Formula & Case & Functional & Remark & Transition-state destabilisation relative to the clean surface, both energies referenced to the gas (positive = less stable) [eV] \\
\hline
elementary step CH₃CH₂OH* → CH₃CHOH* + H* on EtCp-covered Ru(0001) (1.9 EtCp nm⁻²) & 1.59 nm² cell & RPBE//rev-vdW-DF2 & it binds differently on the clean surface; the clean surface's cell may differ in width & 0.97 \\
reaction NH₃* + Cl* → NH₂* + HCl* on Mo(110) precovered with 5.3 Cl per nm² & 1.12 nm² cell & optB88-vdW//rev-vdW-DF2 & the same calculation in rev-vdW-DF2 missed its lab check on clean surfaces' barriers; the clean surface's value is doubtful & 0.47 \\